Simulation summary

Q: What does MACE-MPA-0 (machine-learned potential) give for NbLaO$_{4}$ (P2/c) (in the unit cell of YNbO$_{4}$)?
A: The shear modulus (Hill average) is 64.90 GPa, the Young's modulus (Hill average) is 176.0 GPa, the Poisson's ratio (Hill average) is 0.356, the longitudinal speed of sound in a polycrystal is 6.723 km/s, the transverse speed of sound in a polycrystal is 3.177 km/s and the elastic Debye temperature is 455.8 K.

Q: What does r²SCAN give for Se (C2/m) (under an applied pressure of 0.5 GPa)?
A: The longest distance from Se to its first shell of neighbours is 3.121 Å and the change in volume is -0.923 %.

Task: estimate the PET-MAD-S 1.6 (machine-learned potential) result for SnZnAs$_{2}$ (I$\bar{4}$2d) (in the unit cell of ZnSnSb$_{2}$) (remark: without LO-TO splitting).
Answer: highest zone-center phonon 179 cm-1

Q: What does GGA-PBE give for ordered Zr$_{0.5}$Ti$_{0.5}$O$_{2}$ (Cmmm)?
A: The longest distance from Ti to its first shell of neighbours is 2.011 Å.

Q: What does rev-vdW-DF2 give for NiAsSe$_{3}$ (C2/m) (biaxially strained by -1.2% in the (001) plane)?
A: The volume is 20.9 Å³/atom.

Task: estimate the PBE+D3(BJ) result for an isolated sheet of ordered Ge$_{0.5}$Sn$_{0.5}$S$_{2}$.
Answer: ionization potential 6.79 eV

Q: What does LDA give for MoTaS$_{4}$ (Cm)?
A: The density of states within about 0.2 eV of the Fermi level is 0.457 states/eV per atom.

Q: What does GFN1-xTB (tight binding) give for InGa$_{5}$N$_{6}$ (P3m1)?
A: The volume is 13.6 Å³/atom.

Task: estimate the GGA-PBEsol result for 2H-AlCuO$_{2}$ (under an applied pressure of 10 GPa).
Answer: change in volume -5.052 %

Task: estimate the GGA-PBEsol result for NbAs (I41md).
Answer: elastic constant C44 88.43 GPa

Q: What does r²SCAN give for an isolated sheet of GaS?
A: The ionization potential is 6.51 eV.

Task: estimate the HSE result for an isolated sheet of ZrSeTe (remark: doubtful).
Answer: electron affinity 5.01 eV

Task: estimate the PBE+D3(BJ) result for VSe$_{2}$ (P$\bar{3}$m1) (remark: not the ground state).
Answer: density of states within about 0.2 eV of the Fermi level 0.653 states/eV per atom, spin polarisation near the Fermi level -0.18 %, largest spin moment on one atom 0.475 μB, Drude plasma energy (mean over directions) 3.448 eV, Drude plasma energy (in the basal plane) 3.951 eV and Drude plasma energy (along c) 2.110 eV

Q: What does GGA-PBEsol give for Ge3Si3N8 (Cc) (-0.5% biaxial strain in the (100) plane)?
A: The longest distance from N to its first shell of neighbours is 1.859 Å and the strain normal to the (100) plane is 0.339 %.

Q: What does GGA-PBEsol give for Ba2PbHf3O9 (P4/mmm)?
A: The volume is 14.2 Å³/atom.

Task: estimate the MACE-MPA-0 (machine-learned potential) result for ordered Ba$_{0.5}$Ca$_{0.5}$SnO$_{3}$ (P4/mmm).
Answer: shear modulus (Hill average) 80.13 GPa, Young's modulus (Hill average) 202.3 GPa, elastic constant C11 262.8 GPa, elastic constant C12 87.45 GPa, elastic constant C13 77.53 GPa and elastic constant C33 266.6 GPa